Cs2TiNb6O18 (P-3m1): calculated and measured properties

Density: calculated: DFT-r2SCAN 4.73 g/cm³ | expt.: 4.78 g/cm³ (powder)